First-principles data

With DFT (r2SCAN), we obtain for HfPd2Cu (space group P4/mmm) a ΔEf of -0.50 eV/atom.
Calculations on Ta4SnC2Te (space group P-6m2) with DFT-LDA (remark: doubtful: it includes the strain energy of another functional's geometry) yield a ΔEf of -0.38 eV/atom.
With rVV10, we obtain for OsN3O3Br (space group P63mc) a ΔEf of -0.16 eV/atom.
Calculations on Ag6Cu (space group C2/m) with PET-MAD-S 1.6 (machine-learned potential) yield a ΔEf of 0.05 eV/atom.
With RPA@r2SCAN, we obtain for Zr5Ta (space group P-62m) a ΔEf of 0.11 eV/atom.
With optB88-vdW, we obtain for La3Pd4Pb4 (space group Immm) (remark: doubtful: it includes the strain energy of another functional's geometry) a ΔEf of -0.52 eV/atom.
Calculations on ordered Ba0.25Ca0.75S (space group P4/mmm) with hybrid DFT (HSE06) (remark: doubtful: it includes the strain energy of another functional's geometry) yield a ΔEf of -2.22 eV/atom.
With SCAN+rVV10, we obtain for Rb2PdHg2Cl8 (space group C2/m) (remark: doubtful: it includes the strain energy of another functional's geometry) a ΔEf of -1.26 eV/atom.
Calculations on MgCdY6Sn4 (space group P4/mmm) with AM05 (remark: doubtful: it includes the strain energy of another functional's geometry) yield a ΔEf of -0.54 eV/atom.
Calculations on Cs2TlAs (space group Amm2) with DFT (PBEsol) yield a ΔEf of -0.30 eV/atom.
With PET-OMAD-S+D3(BJ) (machine-learned potential), we obtain for C12H24P2Te2 (space group P-1) a ΔEf of -0.06 eV/atom.
With DFT-LDA, we obtain for Li2Nb2Se3S (space group P3m1) (remark: doubtful: it includes the strain energy of another functional's geometry) a ΔEf of -1.28 eV/atom.
Calculations on YZnIn (space group P-6m2) with AM05 (remark: doubtful: it includes the strain energy of another functional's geometry) yield a ΔEf of -0.48 eV/atom.
Calculations on Ba2SnGeO6 (space group P4/mmm) with DFT (r2SCAN) yield a ΔEf of -2.44 eV/atom.
With DFT-LDA, we obtain for Ba2SrIrO6 (space group Fm-3m) (remark: doubtful: it includes the strain energy of another functional's geometry) a ΔEf of -2.38 eV/atom.
Calculations on WTa2S2Te4 (space group P3m1) with DFT (r2SCAN) (remark: doubtful: it includes the strain energy of another functional's geometry) yield a ΔEf of -0.40 eV/atom.